Calculated properties

Within r²SCAN, V_O near the orthorhombic Hf$_{0.5}$Zr$_{0.5}$O$_2$(100)/amorphous SiO$_2$ interface (in o-Hf$_{0.5}$Zr$_{0.5}$O$_2$, 0.7 Å away from interface 1) (remark: one site in one model; a metastable level in HSE06; the defect moves or rebonds away from this site; the same calculation in HSE06 missed its lab check) is found to have a (+2/+1) charge transition level above the VBM of orthorhombic Hf$_{0.5}$Zr$_{0.5}$O$_2$ of 4.13 eV.